Task: estimate the DFT-PBEsol result for KCdSb (P4/nmm).
Answer: shear modulus (Hill average) 13.15 GPa, Young's modulus (Hill average) 33.52 GPa, elastic constant C11 53.37 GPa, elastic constant C12 12.50 GPa, elastic constant C13 14.50 GPa and elastic constant C33 36.43 GPa